Tb2SnTe (terbium tin telluride) (R-3m); DFT-HSE06; density ρ: 7.76 g/cc; energy relative to the most stable decomposition products: 15 meV atom⁻¹